First-principles data

r²SCAN on HSE06 geometries gives the Mg-W pair (Mg(Hf)–W(Hf)) in m-hafnium(IV) oxide (charge -2, spin 1, about C1 symmetry, nucleus: O with 1 W at 1.96 Å, 1 Hf at 1.99 Å and 1 Mg at 2.17 Å, 1.96 Å from the atom with the most spin) (remark: in a test radical the isotropic part was over 25% off the all-electron value) an isotropic hyperfine parameter a for ¹⁷O of -3.01 MHz and an A_dip(¹⁷O) (A∥ = A_iso + 2A_dip) of -2.76 MHz.
DFT-HSE06 gives Ca on Zr's site next to F on O's site in monoclinic ZrO2 in P21/c (charge 0, spin 1/2, on the O site with 3 Zr at a mean 2.09 Å, about C1 symmetry, nucleus: O with 2 Zr at 2.06 to 2.14 Å, 1 O at 2.13 Å and 1 Ca at 2.36 Å, with the most spin) (remark: this charge is never the stable one) an isotropic hyperfine parameter a for ¹⁷O of -47.3 MHz, an A_dip(¹⁷O) (A∥ = A_iso + 2A_dip) of -96.9 MHz, a ¹⁷O NQCC of -10.7 MHz, an asymmetry of the EFG tensor of 0.24, a Voronoi spin population of the atom of 0.614 electrons and a site-projected net spin of s character (PAW sphere) of 0.010 electrons.